First-principles data

Calculations on CaCdCu4O6 (space group Pmm2, #25) (+3% biaxial strain parallel to (100)) with r2SCAN+SOC yield an average DOS within approximately ±0.4 eV of the Fermi level of 0.294 states/eV per atom, an energy relative to the unstrained structure of 7.262 meV atom⁻¹ and a mean in-plane stress (negative in compression) of 3.181 GPa.

Calculations on Mg3Pd6Ag2Au (space group C2/m, #12) with SG4 yield an average DOS within approximately ±0.4 eV of the Fermi level of 0.432 states/eV per atom and an energy relative to the composition-weighted average of MgPd2Ag and MgPd2Au in their P4/mmm forms of -1.154 meV atom⁻¹.

Calculations on Mo2ZrCN2 (space group I4/mmm, #139) with HSE yield an average DOS within approximately ±0.4 eV of the Fermi level of 0.297 states/eV per atom.

With r²SCAN, we obtain for Mn4Zn3GaPb4 (space group Amm2, #38) (remark: not the ground state) an average DOS within approximately ±0.4 eV of the Fermi level of 0.485 states/eV per atom, a spin polarization around the Fermi energy of -30.19 % and a largest atomic spin magnetic moment of 3.884 μ_B.

With LDA, we obtain for Pd3Cd (space group R-3m, #166) an average DOS within approximately ±0.4 eV of the Fermi level of 0.836 states/eV per atom.

With HSE, we obtain for YNiIn2 (space group Cmcm, #63) an average DOS within approximately ±0.4 eV of the Fermi level of 0.370 states/eV per atom.

Calculations on Ta2HfNbC2 (space group P-1, #2) with HSE (remark: doubtful: this method may have relaxed the cell to another structure than the given one) yield an average DOS within approximately ±0.4 eV of the Fermi level of 0.402 states/eV per atom.

With MS0, we obtain for Ni3SnN (space group Pm-3m) an average DOS within approximately ±0.4 eV of the Fermi level of 0.452 states/eV per atom.

Calculations on Pt2AlGaGe2 (space group P-4m2, #115) with GGA-PBEsol (remark: doubtful) yield an average DOS within approximately ±0.4 eV of the Fermi level of 0.349 states/eV per atom.

With LDA, we obtain for YTi3Al8 (space group R3m) an average DOS within approximately ±0.4 eV of the Fermi level of 0.514 states/eV per atom.

Calculations on CoGe2 (space group Cmce, #64) (+1.5% biaxial strain parallel to (100)) with r²SCAN yield an average DOS within approximately ±0.4 eV of the Fermi level of 0.414 states/eV per atom, an energy relative to the unstrained structure of 5.482 meV atom⁻¹ and a mean in-plane stress (negative in compression) of 3.944 GPa.

Calculations on TiTaCN (space group P31m) with GGA-PBEsol yield an average DOS within approximately ±0.4 eV of the Fermi level of 0.388 states/eV per atom.

With LDA, we obtain for LaCeTiAlO6 (space group R3, #146) an average DOS within approximately ±0.4 eV of the Fermi level of 0.974 states/eV per atom, a spin polarization around the Fermi energy of 75.17 % and a largest atomic spin magnetic moment of 1.068 μ_B.

Calculations on Ti2Mo2S5Te3 (space group P3m1) (+1.5% uniaxial strain along [1-100]) with rVV10 yield an average DOS within approximately ±0.4 eV of the Fermi level of 0.504 states/eV per atom, an energy relative to the unstrained structure of 1.081 meV atom⁻¹ and a uniaxial stress σ (positive in tension) of 1.096 GPa.

Calculations on Nb3WO8 (space group Pm-3m, #221) (+2.4% axial strain along [111] at fixed cross-section) with HSE yield an average DOS within approximately ±0.4 eV of the Fermi level of 0.727 states/eV per atom, an energy relative to the unstrained structure of 5.705 meV atom⁻¹ and a uniaxial stress σ (positive in tension) of 8.064 GPa.

Calculations on ZrTi3Zn2N2 (space group Pm, #6) with AM05 yield an average DOS within approximately ±0.4 eV of the Fermi level of 0.556 states/eV per atom.

Calculations on In6P3SbAs2 (space group C2/m, #12) with GAM yield an average DOS within approximately ±0.4 eV of the Fermi level of 0.481 states/eV per atom.

Calculations on W2TiMoTe8 (space group Pmm2, #25) with MS-B86bl yield an average DOS within approximately ±0.4 eV of the Fermi level of 0.448 states/eV per atom.

Calculations on Nb4VCrC2N4 (space group Cm, #8) (+3% biaxial strain parallel to (100)) with HSE yield an average DOS within approximately ±0.4 eV of the Fermi level of 0.256 states/eV per atom, an energy relative to the unstrained structure of 39.71 meV atom⁻¹ and a mean in-plane stress (negative in compression) of 20.39 GPa.

With r2SCAN+SOC, we obtain for La2Zn2AsP (space group C2/m, #12) an average DOS within approximately ±0.4 eV of the Fermi level of 0.365 states/eV per atom.

With HSE12, we obtain for BaLaZnIn3 (space group P3m1, #156) an average DOS within approximately ±0.4 eV of the Fermi level of 0.237 states/eV per atom, a G_Hill of 30.44 GPa, an E_VRH of 71.88 GPa, an ω_max(Γ) of the simulation cell of 159.3 cm-1, a VRH Poisson's ratio of 0.181 and a v_L (polycrystal) of 3.507 km s⁻¹.

With TPSS, we obtain for InGa2AsNSb (space group P1, #1) an average DOS within approximately ±0.4 eV of the Fermi level of 0.070 states/eV per atom.

Calculations on ordered Hf1.5Ti2.5In (space group C2, #5) with GGA-PBEsol yield an average DOS within approximately ±0.4 eV of the Fermi level of 1.220 states/eV per atom, a G_Hill of 40.79 GPa, an E_VRH of 109.2 GPa, an ω_max(Γ) of the simulation cell of 230.7 cm-1, an energy relative to the composition-weighted average of Ti4In and Hf4In in their Immm forms of 19.30 meV atom⁻¹ and a VRH Poisson's ratio of 0.338.

With LDA, we obtain for Ti3V2WRh3Ga3 (space group Imm2, #44) an average DOS within approximately ±0.4 eV of the Fermi level of 0.810 states/eV per atom, a spin polarization around the Fermi energy of -0.39 % and a largest atomic spin magnetic moment of 2.078 μ_B.

With BEEF-vdW, we obtain for CrWCu2Al2 (space group P4mm, #99) an average DOS within approximately ±0.4 eV of the Fermi level of 0.462 states/eV per atom and an energy relative to the composition-weighted average of CrCuAl and WCuAl in their P4/nmm forms of 0.170 meV atom⁻¹.

Calculations on InGa2P2Sb (space group Cm, #8) with r2SCAN+rVV10+SOC yield an average DOS within approximately ±0.4 eV of the Fermi level of 0.046 states/eV per atom.

With r2SCAN+rVV10, we obtain for BaCaAu4Si4 (space group Cmmm, #65) an average DOS within approximately ±0.4 eV of the Fermi level of 0.324 states/eV per atom.

With GGA-PBEsol, we obtain for FeCu3C6N6 (space group P-31m, #162) an average DOS within approximately ±0.4 eV of the Fermi level of 0.488 states/eV per atom, a spin polarization around the Fermi energy of -34.00 % and a largest atomic spin magnetic moment of 0.486 μ_B.

Calculations on MnPt2Ni9 (space group P-3m1, #164) with PBEsol+SOC yield an average DOS within approximately ±0.4 eV of the Fermi level of 1.364 states/eV per atom, a largest atomic spin magnetic moment of 3.458 μ_B and a magnitude of the largest atomic orbital magnetic moment of 0.095 μ_B.

With optB88-vdW, we obtain for Y6Zn3AlGa2 (space group Immm, #71) (+3.6% uniaxial strain parallel to [001]) an average DOS within approximately ±0.4 eV of the Fermi level of 0.671 states/eV per atom.

Calculations on CaCd2GaAl (space group C2) with BEEF-vdW yield an average DOS within approximately ±0.4 eV of the Fermi level of 0.347 states/eV per atom.

With rSCAN, we obtain for TiNbAl2 (space group Pmn21, #31) an average DOS within approximately ±0.4 eV of the Fermi level of 0.608 states/eV per atom.